Simulation summary

formula	space group	method	remark	highest-frequency Γ mode without LO–TO splitting [cm-1]
Mn3Ga4	Immm, orthorhombic	PET-OMat-S (machine-learned potential)	without LO-TO splitting	264
WMo3CrC5	Amm2, orthorhombic	PET-OMat-S (machine-learned potential)	without LO-TO splitting	662
MgCd2SSe2	Imm2	MACE-MPA-0 (machine-learned potential)	without LO-TO splitting	294
Mo8Pd	I4/mmm, tetragonal	PBEsol	without LO-TO splitting	263
YScCSe	P6_3mc, hexagonal	PBEsol	without LO-TO splitting	543
Pb2ZrTiO6	Pmm2	PBEsol	without LO-TO splitting	714
CaAgAs2	P4/nmm	HSE06	doubtful: it relaxed to a cell whose proportions differ from the given one's by over 8%; without LO-TO splitting	180
Ti2Cu4Ni2B	I4/mmm, tetragonal	MACE-MPA-0 (machine-learned potential)	without LO-TO splitting	593